InGa4Sb5 in R3m / r2SCAN (remark: without LO-TO splitting) / top zone-centre optical mode: 221 cm-1
LN-type TiZnO₃, -4.5% strain along [0001], no Poisson relaxation / r²SCAN+D3(BJ)-ATM (remark: without LO-TO splitting) / top zone-centre optical mode: 820 cm-1
NiCaPN in P4/nmm, #129 / HSE03 (remark: without LO-TO splitting) / top zone-centre optical mode: 1011 cm-1
LuScAu2O6 in P2/m, +3% biaxial strain in the (100) plane / PBEsol (remark: without LO-TO splitting) / top zone-centre optical mode: 739 cm-1